## pyrite-type RhSe2(211) surface (space group Pa-3)
r2SCAN results
specific surface energy: 0.5 J m-2

## CaFe2O4-type NaTi2O4(001) surface
r2SCAN results
specific surface energy: 0.8 J m-2

## Sc4SiTe3(01-18) surface (space group R-3m)
r2SCAN results
specific surface energy: 0.5 J m-2

## iron cobalt silicide (Fe3Co4Si) (space group R-3m), (11-20) facet
r2SCAN results
specific surface energy: 2.5 J m-2

## CaCdSi2P4 (space group I-4), (102) surface
r2SCAN results
specific surface energy: 0.7 J m-2

## Nb-Rh-Pd compound Nb6RhPd (space group P4/mmm), (113) facet
r2SCAN results
specific surface energy: 2.4 J m-2

## palladium sulfide (Pd3S2) (space group R32), (10-11) facet
r2SCAN results
specific surface energy: 0.6 J m-2

## CdSiAsP (space group I212121), (102) surface
r2SCAN results
specific surface energy: 0.7 J m-2

## In5GeSb3Te(232) surface (space group P1)
r²SCAN+rVV10 results
specific surface energy: 0.6 J m-2

## La-Pd-In compound LaPdIn5 (space group P4/mmm), (113) facet
r²SCAN+rVV10 results
specific surface energy: 1.0 J m-2

## Ca-Pd compound CaPd8 (space group I4/mmm), (301) facet
r2SCAN results
specific surface energy: 1.3 J m-2

## Sr2ScNbO6 (space group P21/c), (112) surface
r2SCAN results
specific surface energy: 1.4 J m-2

## Zr2Pd2Au (space group Cmcm), (001) surface
r2SCAN results
remark: perhaps lowered by a distortion
specific surface energy: 1.5 J m-2

## η-Hf3N2(01-12) surface
r2SCAN results
specific surface energy: 2.5 J m-2

## stannite-type Cu2ZnGeTe4(001) surface
r2SCAN results
specific surface energy: 0.4 J m-2

## Sc11Cu4Al9 (space group Cmmm), (111) surface
r2SCAN results
specific surface energy: 1.6 J m-2

## barium chromium vanadium oxide (Ba2CrVO6) (space group P63/mmc), (10-10) facet
r²SCAN+U results
specific surface energy: 0.6 J m-2

## Na2AsTe2(102) surface (space group P212121)
r²SCAN+rVV10 results
specific surface energy: 0.3 J m-2

## NaC10NF14 (space group P-1), (011) surface
r2SCAN results
remark: perhaps lowered by a distortion
specific surface energy: 0.1 J m-2

## Sb3S4Cl(010) surface (space group Cc)
r2SCAN results
specific surface energy: 0.1 J m-2

## orthorhombic Sc2W3O12(100) surface
r2SCAN results
specific surface energy: 0.4 J m-2

## MnCd (space group Pm-3m), (211) surface
r2SCAN results
specific surface energy: 1.2 J m-2

## barium bismuth oxide (Ba5Bi2O2) (space group Cc), (101) facet
r2SCAN results
specific surface energy: 0.5 J m-2

## lanthanum indium germanide (La3In4Ge) (space group I4/mcm), (301) facet
r²SCAN+rVV10 results
specific surface energy: 1.1 J m-2